First-principles data

LAK on r2SCAN geometries predicts that SiGe:Zn (F-43m, N_Zn = 7.3×10²⁰ cm⁻³, 3.12% of Si sites) (ordered alloy, periodic array of neutral dopants, at the undoped r2SCAN lattice, no spin-orbit coupling) (remark: the same calculation in HSE06 missed its lab check) has a rigid-band optical mass of the undoped host at the same hole density of 0.363 mₑ and an unscreened plasma energy of the undoped host in the rigid-band approximation at the same hole concentration of 2.36 eV.
TASK on r2SCAN geometries gives AlAs:Cd (F-43m, N_Cd = 6.8×10²⁰ cm⁻³, 3.12% of Al sites) (periodic array of neutral dopants, at the undoped r2SCAN lattice, no spin-orbit coupling) (remark: the same calculation in HSE06 missed its lab check) a rigid-band optical mass of the undoped host at the same hole density of 0.554 mₑ and an unscreened plasma energy of the undoped host in the rigid-band approximation at the same hole concentration of 1.30 eV.
TASK on r2SCAN geometries predicts that InAlP2 (P-4m2) with C on 6.25% of the P sites (1.4×10²¹ cm⁻³) (ordered alloy, periodic array of neutral dopants, at the undoped r2SCAN lattice, no spin-orbit coupling) (remark: the same calculation in HSE06 missed its lab check) has a rigid-band optical mass of the undoped host at the same hole density of 0.676 mₑ and an unscreened plasma energy of the undoped host in the rigid-band approximation at the same hole concentration of 1.67 eV.
TASK on r2SCAN geometries predicts that Cd-doped InAlP2 (P-4m2, 6.25% of In sites substituted, 6.8×10²⁰ cm⁻³) (ordered alloy, periodic array of neutral dopants, at the undoped r2SCAN lattice, no spin-orbit coupling) (remark: the same calculation in HSE06 missed its lab check) has a conductivity effective mass of the undoped host with an equal hole concentration in jellium of 0.651 mₑ and an unscreened free-carrier plasma energy of the dopant-free host under p-type jellium doping to the same carrier concentration of 1.20 eV.
HSE06 on r2SCAN geometries predicts that S-doped GaP (F-43m, 6.25% of P sites substituted, 1.5×10²¹ cm⁻³) (periodic array of neutral dopants, at the undoped r2SCAN lattice, no spin-orbit coupling) (remark: this method missed its lab check) has an electron effective mass from the plasma frequency (undoped host, rigid bands, same n) of 0.411 mₑ and an unscreened plasma frequency ħω_p (rigid-band model of the undoped host, same electron density) of 2.28 eV.